DFT results

Cu(hfac)(cod) adsorbed on Al/Cu-terminated η2-CuAl(001) (axes b < c < a), cod: 1,5-cyclooctadiene, hfac: hexafluoroacetylacetonate by optB88-vdW//rev-vdW-DF2 (remark: the same calculation in rev-vdW-DF2 missed its lab check on binding energies; an adsorbed state has a lower form, perhaps behind a barrier; some starts fell apart, so it may be short-lived) -> harmonic free energy of adsorption at 10 Pa and 200 °C -2.08 eV, harmonic free energy of adsorption at 10 Pa and 300 °C -1.76 eV, harmonic free energy of adsorption at 10 Pa and 400 °C -1.44 eV
formation of CH3CH2O* and H* from CH3CH2OH* on the Ir(111) slab with EtCp preadsorbed at a surface density of 1.9 nm⁻², 1.61 nm² cell by RPBE//rev-vdW-DF2 -> activation barrier relative to the adsorbed reactant 1.14 eV, reverse barrier height, Eb,rev, from products at infinite separation on the surface 0.76 eV